First-principles data

According to r²SCAN ΔSCF on r²SCAN+rVV10 geometries, an F atom (bonded to C, and to Hf of the surface) of intact adsorbed CH2F2 on HfO2(-111) (monoclinic, hydroxylated, 2.3 terminal OH nm⁻² + 2.3 bridging OH nm⁻²) (at a coverage of 0.76/nm²) (remark: not checked against measurements) has a chemical shift ΔE_b of the fluorine 1s binding energy relative to fluorine bonded to carbon in CH2F2 vapour of -0.72 eV, an initial-state term of ΔE_B(F 1s) relative to F attached to C in CH2F2 gas of 1.17 eV and a final-state term of ΔBE(F 1s) vs. gas-phase CH2F2 (reference F bonded to C) of -1.89 eV.
At the PBEsol ΔSCF on r²SCAN+rVV10 geometries level, an F atom (in C4F5; bonded to C; F-C 1.31 Å) of reacted hexafluorobutadiene (split into F (on Ru) and C4F5 (on O and Ru)) on Ru(0001) with a quarter monolayer of atomic oxygen adsorbed at hcp hollows in a (2×2) arrangement (at a coverage of 0.99/nm²) (remark: not checked against measurements; other products may be lower) shows a ΔE_B(F 1s) + Φ(adsorbate-free surface), relative to gaseous C4F6 F bonded to C at 1.31 Å of -2.74 eV.